According to r2SCAN ΔSCF on r2SCAN+rVV10 geometries, a surface Co atom (bonded to 9 Co, and to Cl of the adsorbate; 0.1 Å above the adsorbate-free surface's top heavy atom; one of 6 alike) beside reacted Cl2 (split into 2 × Cl (on Co)) on pristine cobalt (0001) substrate (areal coverage of 1.19 per square nanometer) (remark: its calibration, in a metal, may not carry over; other products may be lower; about the mean of a spin-split line) has an E$_B$(Co 2p3/2) (E$_F$ = 0, calibrated to one experimental line) of 778.23 eV.
At the r2SCAN+rVV10 level, tetragonal (P42/nmc) ZrO2 with Gd on 6.25% of the cation sites and compensating vacancies on 1.56% of the O sites (clamped to the polar phase's (111) plane at -2% biaxial strain, in its own lowest orientation, one quasi-random Zr30Gd2O63 cell) shows a unit-cell volume per cation site of 33.64 Å^3 and a mean in-plane stress (tensile positive) of -3.0 GPa.
According to r2SCAN on HSE06 geometries, a C monovacancy neighboring F on the C site in 4H-SiC [P6$_3$mc] (4H polytype, charge state +2, S = 1/2, both on quasi-cubic C sites, approximately C1 symmetry) has a spin population summed over all C atoms of 0.34 electrons, a spin population summed over all F atoms of 0.00 electrons and a spin population summed over all Si atoms of 0.66 electrons.
At the r2SCAN-D4/SMD//B3LYP-D4 level, the aqueous Si(OH)$_3$-CH$_2$SiH$_3$ + OH⁻ reaction (Si-C bond broken, SiC or SiCO cluster model) (3 additional explicit H₂O, etchant at 1 mol L⁻¹, associative reaction path) (remark: this method missed its lab check) shows a Gibbs free energy of the reactant complex relative to the separated reactants at 25 °C of -13.3 kJ mol⁻¹, a ΔG‡(TS1) vs. separated reactants (Si–O formation, 25 °C) of 40.9 kJ mol⁻¹, a free energy of the adduct intermediate relative to the isolated reactants at 25 °C of 29.2 kJ mol⁻¹, a Gibbs energy at 25 °C of the second transition state, where the Si–C bond is cleaved and hydrogen is transferred, referenced to infinitely separated reactants of 86.8 kJ mol⁻¹ and a free energy of the product complex with respect to the isolated reactants at 25 °C of -97.0 kJ mol⁻¹.
At the PBEsol on r2SCAN geometries level, slip by 1/2[1-10] on (111) in CoSi$_2$ [Fm$\bar{3}$m] (cut through the narrow interlayer gap, 0.77 Å wide) (remark: not checked against measurements) shows an unstable SFE with both in-plane and out-of-plane relaxation of 2428 mJ/m².
According to LAK, an oxygen vacancy in a stack of a-HfO$_2$ between two TaN(001) electrodes (4-fold Hf-coordinated site in a-HfO$_2$, 5.7 Å from the electrode's outermost plane at interface 1, 8.0×10¹³ cm⁻²) (remark: one site in one model) has a q at E$_F$ of the electrode of 0.00 e and a number of electrons transferred from the defect to the electrode (Bader) of 0.02.
At the r2SCAN+rVV10//rev-vdW-DF2 level, atomic Si adsorbed on Mo(321) (remark: the same calculation in rev-vdW-DF2 missed its lab check) shows a formation energy referenced to gas-phase SiH$_4$ and H$_2$ of -1.89 eV.
According to RPBE//rev-vdW-DF2, cyclo[CCHCHCHCH](ads) → CHCHCHCCH(ads) on the Al-terminated (100) surface of RuAl (remark: not checked against measurements) has a ΔE$_{rxn}$ (species adsorbed separately) of 0.94 eV.
According to r2SCAN meta-GGA, a Ga monovacancy in monoclinic Ga$_2$O$_3$ (Ga site surrounded by 4 O atoms averaging 1.84 Å away, m$_{tot}$(q = -2) = 1 μB, m$_{tot}$(q = -3) = 0 μB, q = -2 not in its ground-state configuration) (remark: one charge is never the lowest (negative U)) has a total mass-weighted distortion ΔQ (-2/-3) of 1.99 amu^½ Å and a maximum atomic displacement between charge states -2 and -3 of 0.13 Å.
At the ωB97M-V//ωB97X-D3(BJ) level, gaseous In(C5Me5)Me2 (name: dimethyl(pentamethylcyclopentadienyl)indium) (remark: not checked against measurements) shows a vertical ionization potential of 7.02 eV, an adiabatic ionization energy (AIE) of 6.50 eV, an adiabatic electron affinity (AEA) for forming the rearranged anion of 0.50 eV and a VDE of the anion after isomerisation of 1.41 eV.
At the RPBE-D3//r2SCAN+rVV10 level, SiHCl$_3$ on α-cristobalite SiO$_2$(101) with 4.9 single silanols per nm² (molecular adsorbate, areal density 0.61 nm⁻²) (remark: the same calculation in r2SCAN+rVV10 missed its lab check) shows an energy of adsorption, negative when adsorption is favorable of -0.38 eV.
According to detailed balance with unit sticking on RPBE//rev-vdW-DF2, HN(CH$_3$)$_2$ adspecies on the Al termination of CuAl$_2$(001) (theta phase) (remark: the same calculation in rev-vdW-DF2 missed its lab check on binding energies) has a log10 of the rate constant for desorption in s⁻¹ at 200 °C of 12.0, a log10 of the rate constant for desorption in s⁻¹ at 300 °C of 12.8 and a log10 of the rate constant for desorption in s⁻¹ at 400 °C of 13.3.
According to ωB97M-V/SMD//B3LYP-D4 with no outer waters, [VO$_2$(C$_2$H$_4$NO$_2$)(OH)]⁻(aq) (distorted trigonal bipyramidal, singlet, ligand bound by 1 amine N and 1 carboxyl O; ligand, in any protonation state: glycinate) has a V–ligand Wiberg bond order (carboxyl O donor) of 0.36, a Wiberg bond index between V and the amine N of the ligand of 0.35, a Wiberg bond index for V–O(oxido) of 1.74 and a V–OH Wiberg bond index of 0.70.
At the r2SCAN meta-GGA level, diffusion of the Si vacancy along the metastable form of the coincidence interface of Si-terminated NiSi2(111) with N-terminated TiN(111) (domain-matched at 7:12 surface unit cells, 10.9° twist, TiN carrying strains of -2.8% and -2.8%) (remark: this method missed its lab check; an idealized interface; the clean interface may be only metastable) shows a migration barrier along [$\bar{1}$01] of 1.98 eV, a migration barrier along [1$\bar{2}$1] of 1.98 eV, an excess migration barrier over bulk for the easiest direction of 0.59 eV and a migration barrier in the easiest direction minus the bulk's, plus the segregation energy of 0.57 eV.
At the transition-state theory on rev-vdW-DF2//r2SCAN+rVV10 level, the reaction Si2H6(g) + H* → SiH3* + SiH4(g) (exchange with a surface group; the molecule's Si atom gives one of its own H atoms to the leaving group, and takes the surface's) at a surface Si atom on Si(001)-(2×1)-H surface with the in-plane lattice strained −3.0% from its unstrained value (lateral cell area of 2.22 nm²) (remark: not checked against measurements) shows a common logarithm of the barrier-crossing frequency per free site, in s⁻¹, from the gas at 1 Torr and 400 °C of -8.5, a common logarithm of the barrier-crossing frequency per free site, in s⁻¹, from the gas at 1 Torr and 600 °C of -5.9, a common logarithm of the barrier-crossing frequency per free site, in s⁻¹, from the gas at 1 Torr and 800 °C of -4.2, a common logarithm of the barrier-crossing frequency per free site, in s⁻¹, from the gas at 1 Torr and 1000 °C of -3.0, a log₁₀ of the first-order rate constant for reaction from the adsorbed state, in s⁻¹, at 400 °C of 0.2 and a log₁₀ of the first-order rate constant for reaction from the adsorbed state, in s⁻¹, at 600 °C of 3.1.
At the PBE0-D3(BJ)//ωB97X-D3(BJ) level, the gas-phase ion-pair formation e⁻ + Nb(NtBu)Br → NbBr⁻ + NtBu⁺ (rearranged) + e⁻ (remark: not checked against measurements; a ground state's spin is unsure) shows a minimum energy thermochemically required for the reaction at 0 K of 9.99 eV.